First-principles data

* Si on Ga's site near the interface of Si3N4 on the polar faces of GaN, interface 1: Ga-polar GaN(0001) against Si3N4, site 5.9 Å into GaN with 4 N neighbours: r2SCAN (remark: one site in one model; shallow levels aren't counted) stable charge from the valence band maximum to the conduction band minimum of GaN 1 e
* H interstitial near the Al2O3/GaN(0001) interface, Ga-face (0001) GaN against a-Al2O3, interface 1, 0.6 Å into the amorphous side, neighbours 1 O (charge +1) or 1 Al (charge -1): r2SCAN (remark: one site in one model; shallow levels aren't counted; its depth differs with its charge) stable charge from the valence band maximum to the conduction band minimum of GaN 1 e